Ca₂As (I4/mmm, No. 139) by r2SCAN+rVV10 => wavelength of the reflectance dip 590 nm, dip reflectivity R_dip 24 %
NiZn₂ (Cmcm, No. 63) by r2SCAN meta-GGA => wavelength of the reflectance dip 470 nm, dip reflectivity R_dip 47 %
CaYIn₄ (Pmmm, No. 47) by r2SCAN meta-GGA => wavelength of the reflectance dip 400 nm, dip reflectivity R_dip 56 %
Sc₃GeN (Pm3̄m, No. 221) by r2SCAN meta-GGA => wavelength of the reflectance dip 580 nm, dip reflectivity R_dip 27 %
PdAgGa₄ (Fddd, No. 70) by r2SCAN meta-GGA => wavelength of the reflectance dip 720 nm, dip reflectivity R_dip 63 %
SrAgIn (Imm2, No. 44) by r2SCAN meta-GGA => wavelength of the reflectance dip 670 nm, dip reflectivity R_dip 61 %
SrCaBi4 (Pm) by r2SCAN+rVV10 => wavelength of the reflectance dip 490 nm, dip reflectivity R_dip 49 %
LaCu₂Al₂ (I4/mmm, No. 139) by r2SCAN meta-GGA => wavelength of the reflectance dip 620 nm, dip reflectivity R_dip 51 %
Fe₃Pt (Cmcm, No. 63) by r2SCAN meta-GGA => wavelength of the reflectance dip 420 nm, dip reflectivity R_dip 50 %
TaVRuAl (F-43m) by r2SCAN meta-GGA => wavelength of the reflectance dip 520 nm, dip reflectivity R_dip 52 %
BaAg₂Ge₂ (I4/mmm, No. 139) by r2SCAN meta-GGA => wavelength of the reflectance dip 700 nm, dip reflectivity R_dip 39 %
La₄Pd₂In₅ (P2/m, No. 10) by r2SCAN meta-GGA => wavelength of the reflectance dip 390 nm, dip reflectivity R_dip 44 %
RhGaGe (F-43m) by r2SCAN meta-GGA => wavelength of the reflectance dip 570 nm, dip reflectivity R_dip 43 %
Y₂C (P3̄m1, No. 164) by r2SCAN+rVV10 => wavelength of the reflectance dip 400 nm, dip reflectivity R_dip 27 %
LaSc4Ag5 (P4/mmm) by r2SCAN meta-GGA => wavelength of the reflectance dip 540 nm, dip reflectivity R_dip 40 %
Ca₃PtGe₃ (C2/m, No. 12) by r2SCAN meta-GGA => wavelength of the reflectance dip 690 nm, dip reflectivity R_dip 36 %